Simulation summary

the gas-phase reaction Al(N(CH3)2)2(EtCp) → AlH(N(CH3)2)(EtCp) + CH3NCH2 was studied in ωB97M-V//PBE0-D3(BJ) (remark: this method missed its lab check on main-group barriers), where its activation enthalpy at 298 K (one step) equals 182.0 kJ/mol. A Hf atom (bonded to 4 Br, and to 2 O of the surface) of intact adsorbed HfBr4 on a-SiO2 (4.1 Si-CH3/nm²) (coverage 0.69 per nm²) was studied in HSE06 ΔSCF on r2SCAN+rVV10 geometries (remark: its lab check passed, but had no case like this; one small patch, and a learned potential made the glass; its calibration, in a metal, may not carry over; less sure for a transition metal in a compound), where its binding energy E_b of the hafnium 4f7/2 level with respect to the vacuum level of the surface without adsorbates (calibrated to one measured line) equals 22.07 eV. An O atom (bonded to 1 In and 3 Zn; 2.33 Å from the defect) at interstitial H (charge -1; as a hydroxyl; nearest metals Zn at 2.5 Å, Zn at 2.5 Å, Zn at 2.7 Å, In at 2.9 Å and Zn at 3.1 Å) in amorphous ternary oxide containing indium and zinc in a mole ratio of 1 to 2 was studied in LAK on r2SCAN geometries (remark: such values missed their lab check; a learned potential made the glass; it may ionize in a larger cell; metals trap two of the electrons, and in HSE06 such forms are almost never as stable as charge +1; includes a lasting rearrangement of the glass), where its ¹⁷O QCC (C_Q) equals -2.14 MHz. Ni(CH3)Cl adsorbed on NiAl(110) exposing both Al and Ni atoms was studied in rev-vdW-DF2, where its net Bader charge of the adsorbate equals -1.04 e, its ΔΦ upon adsorption (1 adsorbate per 0.94 nm²) equals -0.21 eV and its highest-frequency harmonic mode of the adsorbate equals 2959 1/cm.